Calculated properties

Within r²SCAN, CuPdAsO (space group P4/nmm, No. 129) (for T = 300 K) (remark: metallic, and in good metals electrons carry most of the heat; the lattice part leaves out scattering by electrons, so may be too high) is found to have a lattice thermal conductivity κL of an individual 100 nm crystallite along the a axis of 5.1 W/mK, a b-axis κph within one 100 nm crystallite of 5.1 W/mK and a lattice thermal conductivity along the c axis within a single 100 nm grain of 0.70 W/mK.
Within r2SCAN and r2SCAN+rVV10, Cd2TeS (space group I-42d) (remark: signs depend on the cell's orientation) is found to have a r41^el of 3.16 pm/V and a r63^el of 3.20 pm/V.
Ga2MgTe4 (space group R-3m, No. 166) (for T = 600 K) was studied in r2SCAN+rVV10, where its phonon frequency at 50% of cumulative κ_lat (grain size 100 nm) equals 49 cm⁻¹ and its phonon frequency at 90% of cumulative κ_lat (grain size 100 nm) equals 81 cm⁻¹.
Bi2Pd2HfMg (space group I-42d, No. 122) was studied in r2SCAN + SOC (remark: The undoped crystal's own electrons and holes change the coefficient by 10 μV/K or more up to 10¹⁹ per cm³ at 300 K, up to 10²⁰ at 600 K and up to 10²⁰ at 900 K, and the second set's often at heavier doping and lower temperature too. Those values hang on the overlap, and on giving electrons and holes the same relaxation time. HSE06 gives these bands no gap), where its intrinsic carrier concentration ni at room temperature equals 1.2e+19 per cm³, its intrinsic carrier concentration ni at T = 600 K equals 4.1e+19 per cm³ and its intrinsic carrier concentration ni at T = 900 K equals 9e+19 per cm³.
Within r2SCAN and r2SCAN+rVV10, GaBiS3 (space group Ama2, No. 40) is found to have a total (electronic + ionic) dielectric constant of 15.7.
Within HSE06 + SOC, conduction electrons in SrBaO2 (space group R-3m, No. 166) is found to have a peak thermoelectric power factor per relaxation time at room temperature of 11 ×10¹⁰ W/(m K² s), a peak thermoelectric power factor per relaxation time at 600 K of 30 ×10¹⁰ W/(m K² s) and a peak thermoelectric power factor per relaxation time at 900 K of 54 ×10¹⁰ W/(m K² s).
P-type transport in ScYN2 (space group R-3m, No. 166) was studied in r2SCAN + SOC (remark: The undoped crystal's own electrons and holes change the coefficient by 10 μV/K or more up to 10¹⁹ per cm³ at 600 K and up to 10¹⁹ at 900 K, and the second set's often at heavier doping and lower temperature too. Those values, of which some even have their sign reversed, hang on the gap, and on giving electrons and holes the same relaxation time. r2SCAN usually makes a gap too narrow. HSE06 gives these bands a gap of 0.94 eV), where its peak thermoelectric power factor per relaxation time at room temperature equals 10 ×10¹⁰ W/(m K² s), its peak thermoelectric power factor per relaxation time at 600 K equals 30 ×10¹⁰ W/(m K² s) and its peak thermoelectric power factor per relaxation time at 900 K equals 61 ×10¹⁰ W/(m K² s).
SiAsS (space group P-1) was studied in r2SCAN and r2SCAN+rVV10, where its clamped-ion dielectric permittivity ε(∞) equals 6.69, its ionic contribution to the dielectric constant equals 1.44, its refractive index (RI) equals 2.59, its double refraction equals 0.602, its electronic zero-frequency reflectivity R(0) equals 0.196 and its electronic polarizability αe equals 10.9 Å³ per formula unit.